DFT results

HSE06+SOC run on half-Heusler RuSbV in F4̄3m, electrons as charge carriers finished: thermoelectric power (TEP) at room temperature with doping of 1e+18 per cubic centimetre = -633 uV/K, thermoelectric power (TEP) at room temperature with doping of 1e+19 per cubic centimetre = -435 uV/K, thermoelectric power (TEP) at room temperature with doping of 1e+20 per cubic centimetre = -242 uV/K, thermoelectric power (TEP) at room temperature with doping of 1e+21 per cubic centimetre = -91 uV/K